First-principles data

A neutral Cs-on-K antisite (Cs_K) in Cs₂KRhCl₆ (Fm-3m, No. 225) (40-atom simulation cell) was studied in HSE06, where its theoretical largest spacing between adjacent energy levels near the Fermi level equals 3.340 eV and its theoretical E_LUMO − E_HOMO equals 3.340 eV.
Within PBEsol, Fe substituting for Mn in a sheet of Mn2CoO6 (16.7% Fe) (remark: not the ground state; doubtful: the cells may be in different spin or electronic states, so their differences needn't come from the stated change) is found to have a density of states N(E) averaged over approximately EF ± 0.4 eV of 0.492 states/eV per atom, a spin polarisation in the vicinity of the Fermi level of 24.36 % and a net magnetic moment of the simulation cell (spin only) of 15.59 Bohr magnetons.
Within r2SCAN, Ga replacing Au (Ga_Au) in CaAu₂In (Fm-3m, No. 225) (1-in-16 replacement) (remark: doubtful) is found to have a ΔE_sub of 0.73 eV.
The (101) face of Ta₅Ga₃ (I4/mcm, No. 140) (film thickness 11.3 Å) was studied in r2SCAN, where its theoretical electronic band gap equals 0.00 eV.
Within r2SCAN, a sheet of Hf2VS4Te2 is found to have a lattice parameter a of 3.554 Å, a lattice constant b of 19.43 Å and a thickness between the outermost atoms of 3.693 Å.
Within HSE06, the (100) face of LaCuZnGa₂ (I-4m2, No. 119) (film thickness 4.3 Å) is found to have a theoretical electronic band gap of 0.00 eV.
Within PBEsol, Hf₂PdGe₂ (P4/mbm, No. 127) is found to have a ΔHf of -0.75 eV atom⁻¹.
A neutral Mg vacancy (V_Mg) (site 1 of 2) in Mg₂Cd₄ZnSe₇ (R3m, No. 160) (42-atom simulation cell) was studied in r²SCAN+D4 (remark: doubtful: the moment doesn't fit the electron count, so bands are partly filled on this k-mesh), where its theoretical largest spacing between adjacent energy levels near the Fermi level equals 1.241 eV and its theoretical E_LUMO − E_HOMO equals 0.000 eV.
The (100) surface of Mg3Pb4Se7 (C2/m) (8.3 Å film) was studied in HSE06, where its E_vac − E_VBM equals 5.41 eV.
Hf substituting for Pt in Pt2B (P63/mmc) (25% Hf) was studied in HSE06, where its density of states N(E) averaged over approximately EF ± 0.4 eV equals 0.485 states/eV per atom.
Al replacing Pt (Al_Pt) in Sc₃Ru₂Pt (P-3m1, No. 164) (1-in-6 replacement) was studied in r2SCAN, where its density of states N(E) averaged over approximately EF ± 0.4 eV equals 0.379 states/eV per atom.
Within HSE06, a neutral W vacancy (V_W) in MnWO₄ (manganese tungstate) (Cmcm, No. 63) (36-atom supercell, referenced to the pure elements) (remark: not the ground state; doubtful) is found to have a formation energy of 10.69 eV.
N substituting for O (6-fold site) in La2CuO4 (Cmce) (1 in 16) was studied in r2SCAN, where its ΔE_sub equals 4.10 eV.
Within r²SCAN+D3(BJ), As replacing Te (As_Te) (next to 1 Sn, 1 Ti and 1 Zr) in Zr₂TiSnTe₈ (P2/m, No. 10) (1-in-16 replacement) is found to have a density of states N(E) averaged over approximately EF ± 0.4 eV of 0.423 states/eV per atom.
A (100)-oriented slab of PdZrAs₂ (~8 Å thick, indexed on the ordered crystal's axes) was studied in PBEsol, where its theoretical electronic band gap equals 0.00 eV.
Within PBEsol, the (110) face of Rb₂Cd₂SSe₂ (C2/m, No. 12) (film thickness 4.1 Å) is found to have a conduction band minimum below the vacuum level of 2.28 eV.
Sn replacing Mg (Sn_Mg) in Mg₂Sc₂Ir₄B (I4/mmm, No. 139) (1-in-8 replacement) was studied in r²SCAN+D3(BJ), where its density of states N(E) averaged over approximately EF ± 0.4 eV equals 0.271 states/eV per atom.
La₂CoGe₂ (C2/m, No. 12) was studied in r2SCAN, where its average distance from Ge to its 2 nearest neighbors equals 2.494 Å.
The (110) surface of FeCoPdNi (P4mm) (5.4 Å film) was studied in vdW-DF-C09 (remark: doubtful: it includes the strain energy of another functional's geometry), where its specific surface energy equals 2.66 J m⁻².
The (11-20) face of BaMgBiH (P3m1, No. 156) (film thickness 12.0 Å) was studied in PBEsol, where its specific surface energy equals 0.64 J m⁻².
The (100) surface of GeSiC2 (Ama2) (5.3 Å film) was studied in r²SCAN+SOC, where its E_vac − E_VBM equals 5.04 eV.
Within WC, a (110) film of PdCd (about 11 Å thick) is found to have a density of states N(E) averaged over approximately EF ± 0.2 eV of 0.418 states/eV per atom.
Within vdW-DF2, Hf₃Mn₂Fe (P4/mmm, No. 123) is found to have a theoretical electronic band gap of 0.00 eV.
Cd replacing Ag (Cd_Ag) (site 3 of 7) in Ag₇Al₃ (Pm, No. 6) (1-in-28 replacement) was studied in mBEEF, where its density of states N(E) averaged over approximately EF ± 0.4 eV equals 0.238 states/eV per atom.
Within r2SCAN, the (101) face of La₃W₂N₆ (I4/mmm, No. 139) (film thickness 3.9 Å) is found to have a density of states N(E) averaged over approximately EF ± 0.2 eV of 0.353 states/eV per atom.
The (11-20) surface of KZnP (P-6m2) (10.1 Å film) was studied in PET-OMat-S (machine-learned potential), where its specific surface energy equals 0.46 J m⁻².
LuHf2In5 (Cmmm) was studied in r²SCAN+SOC, where its density of states N(E) averaged over approximately EF ± 0.4 eV equals 0.567 states/eV per atom.
Within PBEsol+DMFT, the (111) surface of CrCo3 (Pm-3m) (6.0 Å film) is found to have a theoretical electronic band gap of 0.00 eV.
Within PBEsol, Zr₄PtCu (I422, No. 97) is found to have a theoretical electronic band gap of 0.00 eV.
Within r²SCAN+SOC, Bi replacing vanadium (Bi_V) in Cr3Si-type V₃Pt (1-in-24 replacement) is found to have a ΔE_sub of 2.66 eV.
Within PBEsol, a (001)-oriented slab of TaPd₂ (≈12 Å thick, Pd → Pt substitution at the outermost Pd sites) is found to have a density of states N(E) averaged over approximately EF ± 0.2 eV of 0.722 states/eV per atom.
The (11-20) surface of HfZrN2 (P-6m2) (4.7 Å film) was studied in r2SCAN, where its work function Φ equals 3.77 eV.